Calculated properties

| crystal | symmetry | case | theory | remark | surface energy [J/m2] |
|---|---|---|---|---|---|
| Al5 In2 | No. 12 | (100) surface, 13.4 Å film | PBE | doubtful: it includes the strain energy of another functional's geometry | 0.8 |
| C1 Hf1 N1 Zr1 | No. 31 | (100) surface, 4.8 Å film | MACE-MPA-0 (machine-learned potential) | - | 2.7 |
| Be1 Te1 | No. 216 | (110) surface, 9.9 Å film | PBEsol | - | 0.5 |
| C1 N1 Ti2 | No. 166 | (112̄0) surface, 7.5 Å film | PBEsol | - | 3.5 |